Computed values

According to harmonic free energies on r2SCAN+rVV10//rev-vdW-DF2, an adlayer of atomic O on Si/Ti-terminated C54-TiSi2(131) (axes a < b < c) (1.11 nm² cell) (remark: not checked against measurements; rough, and ignores reactions; a lower bound, as no denser layer was counted) has an equilibrium coverage at 200 °C and 10 Pa O2 of 16.3 per nm², an equilibrium coverage at 300 °C and 10 Pa O2 of 16.3 per nm² and an equilibrium coverage at 400 °C and 10 Pa O2 of 16.3 per nm².